First-principles data

Calculations on BiCuBa (P$\bar{6}$m2, hexagonal) with r²SCAN yield a density of states N(E) averaged over approximately E$_{F}$ ± 0.2 eV of 0.196 states/eV per atom and an average Fermi velocity of 1.945 10⁵ m/s. Calculations on BiInCu (P6$_{3}$mc, hexagonal) (constrained to the AuInBi lattice) with AM05 yield a density of states N(E) averaged over approximately E$_{F}$ ± 0.2 eV of 0.512 states/eV per atom. With optB88-vdW, we obtain for Rh$_{3}$Ga (I4/mmm, tetragonal) a density of states N(E) averaged over approximately E$_{F}$ ± 0.2 eV of 0.873 states/eV per atom and an average Fermi velocity of 2.152 10⁵ m/s. With optB86b-vdW, we obtain for Al$_{4}$Fe$_{5}$Si (P4/mmm, tetragonal) (biaxial ε$_{∥}$ = +3%, (110) plane) a density of states N(E) averaged over approximately E$_{F}$ ± 0.2 eV of 1.087 states/eV per atom, a spin polarization around the Fermi energy of -60.98 % and a maximum local spin moment of 0.777 μB. With MS1, we obtain for BaPdCuGa (R3m) a density of states N(E) averaged over approximately E$_{F}$ ± 0.2 eV of 0.571 states/eV per atom and an average Fermi velocity of 5.312 10⁵ m/s. With r2SCAN+rVV10, we obtain for WC-type MoP (biaxial ε$_{∥}$ = -2%, (11$\bar{2}$0) plane) a density of states N(E) averaged over approximately E$_{F}$ ± 0.2 eV of 0.380 states/eV per atom, an average Fermi velocity of 6.315 10⁵ m/s, a Drude plasma energy ħω_p averaged over directions of 5.598 eV, a direction-averaged ρλ of 11.05 10⁻¹⁶ Ω m², an energy relative to the unstrained structure of 17.81 meV atom⁻¹ and a mean in-plane stress σ$_{∥}$ (positive = tensile) of -10.12 GPa. With r2SCAN+SOC, we obtain for Ta$_{4}$CN$_{3}$ (Pm, monoclinic) a density of states N(E) averaged over approximately E$_{F}$ ± 0.2 eV of 0.416 states/eV per atom. Calculations on Al$_{5}$N$_{2}$P$_{2}$As (R3m, rhombohedral) (uniaxial strain ε = -3% along [1$\bar{1}$00]) with LDA yield a density of states N(E) averaged over approximately E$_{F}$ ± 0.2 eV of 0.066 states/eV per atom.